{"compound": "LiBSe₂", "space_group": "I4̄2d", "system": "P = 4.5 GPa", "method": "PBEsol", "lowest optical phonon at the zone centre (negative if imaginary) [cm⁻¹]": 83.97, "mean electronic relative permittivity": 6.610, "long-wavelength refractive index (mean over directions)": 2.571, "birefringence (extraordinary less ordinary index)": -0.023}